[DFT-r2SCAN] In4ScY3(110) (P4/mmm, #123), 7.7 Å thin film: near-Fermi-level density of states (DOS, window half-width ≈ 0.2 eV) = 1.035 states/eV per atom
[SOGGA] NiMoSi(100) (Pnma, #62), 6.0 Å thin film: near-Fermi-level density of states (DOS, window half-width ≈ 0.2 eV) = 0.608 states/eV per atom
[BEEF-vdW] AgZr2Sc6 (P-62m, #189): near-Fermi-level density of states (DOS, window half-width ≈ 0.2 eV) = 1.242 states/eV per atom
[DFT-PBEsol] Pd6La2B (P-3m1, #164): near-Fermi-level density of states (DOS, window half-width ≈ 0.2 eV) = 0.269 states/eV per atom, Voigt–Reuss–Hill shear modulus = 46.31 GPa, polycrystalline Young's modulus (Hill) = 124.0 GPa, elastic tensor component C11 = 205.9 GPa, elastic tensor component C12 = 93.41 GPa, elastic tensor component C13 = 90.50 GPa
[HISS] Al2Cu2Ni (Cm, #8): near-Fermi-level density of states (DOS, window half-width ≈ 0.2 eV) = 0.208 states/eV per atom
[SOGGA] InAgBa4(101) (P4/mmm, #123), 7.9 Å thin film: near-Fermi-level density of states (DOS, window half-width ≈ 0.2 eV) = 1.108 states/eV per atom
[v2-sregTM] CuGa2Te4, (101) film, about 10 Å thick (on the ordered crystal's own axes): near-Fermi-level density of states (DOS, window half-width ≈ 0.2 eV) = 0.557 states/eV per atom
[DFT (LDA)] GaMg2(10-10) (P-62m, #189), 13.4 Å thin film: near-Fermi-level density of states (DOS, window half-width ≈ 0.2 eV) = 0.339 states/eV per atom
[DFT-PBEsol] ZrNb3Al2C2 (P3m1), (11-20) surface, 7.8 Å film: near-Fermi-level density of states (DOS, window half-width ≈ 0.2 eV) = 0.598 states/eV per atom
[r2SCAN+SOC] LaRh2P2 (P4/nmm), (100) surface, 12.5 Å film: near-Fermi-level density of states (DOS, window half-width ≈ 0.2 eV) = 0.354 states/eV per atom
[DFT-r2SCAN] dhcp FeH(11-20), 3.9 Å thin film: near-Fermi-level density of states (DOS, window half-width ≈ 0.2 eV) = 0.367 states/eV per atom, spin polarization near EF = -58.60 %, largest single-site spin moment (m_max) = 2.738 μB
[DFT-PBEsol] Hf6Sb2As, (10-10) slab, thickness t ≈ 13 Å (ordered-cell indices), Ti substitution at the outermost Hf sites: near-Fermi-level density of states (DOS, window half-width ≈ 0.2 eV) = 0.784 states/eV per atom, spin polarization near EF = -0.01 %, largest single-site spin moment (m_max) = 0.068 μB